First-principles data

Calculations on Nb3V3Pt2 (R32, No. 155) with DFT (r2SCAN) yield a minimum Nb–V interatomic distance of 2.50 Å and a minimum Nb–Pt interatomic distance of 2.76 Å. With r²SCAN+rVV10, we obtain for RaAl2Se4 (I422) a minimum Al–Se interatomic distance of 2.40 Å and a minimum Ra–Se interatomic distance of 3.46 Å. Calculations on Ba6Bi2PSe (P2_1/c, No. 14) with r²SCAN+rVV10 yield a minimum Ba–P interatomic distance of 3.11 Å, a minimum Ba–Se interatomic distance of 3.21 Å and a minimum Ba–Bi interatomic distance of 3.55 Å. Calculations on Ba5Se4Br (Immm, No. 71) with r²SCAN+rVV10 yield a minimum Ba–Se interatomic distance of 3.20 Å and a minimum Ba–Br interatomic distance of 3.29 Å. Calculations on Rb2MnFeH6 (P-3m1, No. 164) with DFT (r2SCAN) yield a minimum Fe–H interatomic distance of 1.64 Å, a minimum Mn–H interatomic distance of 1.95 Å and a minimum Rb–H interatomic distance of 2.95 Å. Calculations on TaV3Ru6 (P2_1/m, No. 11) with DFT (r2SCAN) yield a minimum V–Ru interatomic distance of 2.41 Å, a shortest Ru–Ru bond length of 2.64 Å and a minimum Ta–Ru interatomic distance of 2.66 Å. Calculations on La2Pt4SbAs3 (P-4m2, No. 115) with DFT (r2SCAN) yield a minimum Pt–As interatomic distance of 2.46 Å, a minimum Pt–Sb interatomic distance of 2.62 Å and a minimum La–Pt interatomic distance of 3.28 Å. With r²SCAN+rVV10, we obtain for Ag2BrClF (C2/m) a minimum Ag–F interatomic distance of 2.23 Å, a minimum Ag–Cl interatomic distance of 2.41 Å and a minimum Ag–Br interatomic distance of 2.76 Å.